First-principles data

Task: estimate the DD-PBE0 result for amorphous gallium zinc oxide (5:1 Ga:Zn) with one O replaced by N (at an O site originally bonded to Ga at 1.83 Å, Ga at 1.86 Å, Ga at 1.93 Å, Fermi level at the conduction band minimum, against ½N2 and ½O2) (remark: a learned potential made the glass; not checked against measurements, and a related check on crystals missed; one site in one model).
Answer: charged-state formation energy (q = +1) 6.63 eV